DFT results

DFT-r2SCAN gives the monoclinic Ca4Lu2Mn3Al9 (100) surface (C2, no. 5) a surface energy of 1.18 J/m². r2SCAN+U gives orthorhombic MgV3O7 (Pnma, no. 62) (remark: the magnetic order is undecided) a largest atomic moment of 0.72 μB, a magnetisation of 0.00 T and a lead of parallel spins over the best other order of 0.0 meV per magnetic atom. DFT-r2SCAN gives PuCuHg (P63/mmc) an energy of formation of -0.23 eV per atom. optB86b-vdW predicts that orthorhombic BiAlO3 (Pbam, no. 55) has a net moment of 0.00 μB per atom. r2SCAN+rVV10 gives the triclinic Cs10MoAs14O3SI2 (1-11) surface (P1, no. 1) a surface energy of 0.19 J/m². r2SCAN+U gives monoclinic CuMgV2O6 (C2, no. 5) an energy of formation of -2.26 eV per atom. r2SCAN+U+rVV10, by a search for non-collinear orders predicts that hexagonal FeInO3 (P63/mmc) has a net moment with spins free to turn of 0.00 μB per formula unit. DFT-r2SCAN predicts that the (100) surface of Rh6BeAl5 (P4/mmm) has a surface energy of 2.22 J/m². DFT-HSE06 gives trigonal Li4CaTeI4 (P3m1, no. 156) a calculated band gap of 3.70 eV. r2SCAN+U gives CuMnSiO4 (Pnma) (remark: the magnetic order is undecided) a largest atomic moment of 4.11 μB, a magnetisation of 0.59 T, a size of the spin polarisation at Fermi level of 100 % and a lead of parallel spins over the best other order of -27 meV per magnetic atom. r2SCAN+rVV10 gives orthorhombic Cu3ScO3 (C222_1, no. 20) a volume of 12.1 Å³ per atom. G0W0 with spin-orbit coupling predicts that Sb2TeSe2 (R-3m) has a calculated band gap of 0.14 eV. DFT-r2SCAN gives trigonal RaMn2N2 (P-3m1, no. 164) a bulk modulus of 90 GPa. DFT-r2SCAN predicts that CaLaMgTaO6 (R3) has an energy of formation of -3.39 eV per atom. r2SCAN+U gives tetragonal CuAl2O4 (I-4, no. 82) (remark: the magnetic order is undecided) a largest atomic moment of 0.74 μB, a magnetisation of 0.14 T and a lead of parallel spins over the best other order of 0.0 meV per magnetic atom. DFT-r2SCAN gives the (101) surface of ZrNiSi (Pnma) (no spin) a work function of 3.41 eV. DFT-r2SCAN predicts that Ba3Ir5O15 (P4/mbm) has a density of 9.03 g/cm³, an energy above competing phases of 103 meV/atom, a cohesive energy of 5.10 eV/atom and a states at Fermi level of 0.37 per eV per atom. DFT-r2SCAN predicts that the hexagonal Ti3Fe3GaSi2 (10-11) surface (P-62m, no. 189) has a surface energy of 2.35 J/m². r2SCAN+rVV10 gives Zn2PdIrS5 (P-1) a net moment of 0.00 μB per atom. DFT-r2SCAN predicts that the (100) surface of FeO (P42/mmc) has a work function of 4.39 eV. In the lab, FeO (NaCl type, Fm-3m) shows a work function of 3.85 eV. HSE06 with spin-orbit coupling predicts that stannite Cu2HgSiTe4 (I-42m) has a calculated band gap of 0.61 eV. r2SCAN+rVV10 predicts that triclinic NbVO4F2 (P1, no. 1) has a density of 4.03 g/cm³, an energy above competing phases of 34 meV/atom and a cohesive energy of 5.98 eV/atom. r2SCAN+rVV10 predicts that tetragonal Ba2Zn4Mn2As2Te5 (I-4m2, no. 119) (temperature: 800, phases: crystal) has a volume of the crystal at 800 K, by ab initio dynamics of 28.46 Å³ per atom. DFT-r2SCAN gives cubic Cu2In (Fd-3m, no. 227) a volume of 14.6 Å³ per atom.